InAlAs2 in No. 160, electrons; r2SCAN + SOC; Seebeck coefficient α for a doping density of 1e+18/cm³ at 900 K: -394 μV K⁻¹; Seebeck coefficient α for a doping density of 1e+19/cm³ at 900 K: -234 μV K⁻¹; Seebeck coefficient α for a doping density of 1e+20/cm³ at 900 K: -162 μV K⁻¹
Y3In3ZrSe8 in No. 166, holes; HSE06 + SOC; Seebeck coefficient α for a doping density of 1e+18/cm³ at 900 K: 210 μV K⁻¹; Seebeck coefficient α for a doping density of 1e+19/cm³ at 900 K: 252 μV K⁻¹; Seebeck coefficient α for a doping density of 1e+20/cm³ at 900 K: 109 μV K⁻¹
InSbS4 in P2/m, holes; HSE06 + SOC; Seebeck coefficient α for a doping density of 1e+18/cm³ at 900 K: 642 μV K⁻¹; Seebeck coefficient α for a doping density of 1e+19/cm³ at 900 K: 515 μV K⁻¹; Seebeck coefficient α for a doping density of 1e+20/cm³ at 900 K: 322 μV K⁻¹; Seebeck coefficient α for a doping density of 1e+21/cm³ at 900 K: 164 μV K⁻¹
ThNF (thorium nitride fluoride) in No. 166, holes; HSE06 + SOC; Seebeck coefficient α for a doping density of 1e+18/cm³ at 900 K: 731 μV K⁻¹; Seebeck coefficient α for a doping density of 1e+19/cm³ at 900 K: 532 μV K⁻¹; Seebeck coefficient α for a doping density of 1e+20/cm³ at 900 K: 334 μV K⁻¹; Seebeck coefficient α for a doping density of 1e+21/cm³ at 900 K: 138 μV K⁻¹